{"compound": "ZrTiO4", "space_group": "I4_1/a, No. 88", "method": "r2SCAN meta-GGA", "size of the Ti NMR quadrupolar coupling CQ [MHz]": 38.9, "highest-frequency Ti NQR line [MHz]": 8.34, "electric field gradient (EFG) Vzz at oxygen nuclei [×10²¹ V/m²]": -1.95, "O-site field-gradient asymmetry parameter": 0.55, "size of the O NMR quadrupolar coupling CQ [MHz]": 1.21, "highest-frequency O NQR line [MHz]": 0.344}
{"compound": "rock-salt GdN", "method": "r2SCAN meta-GGA", "logarithmic derivative of the magnetic moment with respect to volume": -0.02, "bulk modulus B [GPa]": 159}
{"compound": "TaNb12Sn3", "space_group": "Pmmm, No. 47", "method": "r2SCAN meta-GGA", "atomic volume [A^3/atom]": 18.6}
{"compound": "BiZnCoO5", "space_group": "P2_1/c, No. 14", "method": "r²SCAN+U", "spacing between the uppermost valence band and the next one of like spin [eV]": 0.00}
{"compound": "Sc6Co5Cu", "space_group": "Immm, No. 71", "method": "r2SCAN meta-GGA", "Sc 3d partial density of states at the Fermi level per eV per Sc atom": 0.36, "Co 3d partial density of states at the Fermi level per eV per Co atom": 0.17, "Cu 3d partial density of states at the Fermi level per eV per Cu atom": 0.075}
{"compound": "Sc5Si2S2", "space_group": "Cmce", "method": "r2SCAN meta-GGA", "DOS at EF [per eV per atom]": 0.66}
{"compound": "Cs2Se2Cl", "space_group": "C2/m", "method": "r²SCAN+rVV10", "reflectance dip wavelength [nm]": 570, "reflectance at the local minimum of the reflection spectrum [%]": 10}
{"compound": "Ag9Al2Sn", "space_group": "P4/mmm, No. 123", "method": "r2SCAN meta-GGA", "remark": "metallic, and in good metals electrons carry most of the heat", "ratio of bulk modulus to shear modulus": 3.74, "P-wave velocity VP [km/s]": 3.85, "speed of sound (transverse waves) [km/s]": 1.71, "Debye sound velocity vD [km/s]": 1.93, "Debye temperature θD [K]": 222, "κph,min [W/m·K]": 0.60}
{"compound": "Tl3PaV2Te6", "space_group": "C2/m, No. 12", "method": "r²SCAN+rVV10", "Js [T]": 0.19}
{"compound": "Na3PaPu3Se8", "space_group": "R-3m, No. 166", "method": "r²SCAN+rVV10", "effective mass of conduction electrons within the a–b plane [m0]": 23}
{"compound": "RbErTe4", "space_group": "P4/nbm, No. 125", "method": "HSE06 hybrid DFT", "remark": "4f levels left out", "computed band gap Eg [eV]": 0.63}
{"compound": "Rh2SnSi", "space_group": "Pmmn, No. 59", "method": "r2SCAN meta-GGA", "width of the energy range where the principal components of Re ε differ in sign [eV]": 0.00, "average imaginary part of the interband relative permittivity (800–2500 nm)": 19}
{"compound": "NbVW2", "space_group": "F-43m, No. 216", "method": "r2SCAN meta-GGA", "bulk modulus B0 [GPa]": 248}
{"compound": "C12H10N2O3", "space_group": "P-1", "method": "r²SCAN+rVV10", "occupation n_2p per N atom": 2.7, "centroid of the occupied N 2p PDOS (E_VBM = 0) [eV]": -5.23}
{"compound": "CaZnPb", "space_group": "P63mc", "method": "r2SCAN meta-GGA", "ħω_p [eV]": 1.54, "RMS Fermi velocity [×10⁵ m/s]": 4.84, "product of resistivity and mean free path [×10⁻¹⁶ Ω m²]": 106, "ħω_p,min [eV]": 1.11, "max. plasma freq. [eV]": 1.72, "figure of merit ρλ along the optimal transport axis [×10⁻¹⁶ Ω m²]": 87.8}
{"compound": "CsPbPuI6", "space_group": "P312", "method": "HSE06 hybrid DFT", "computed band gap Eg [eV]": 2.83}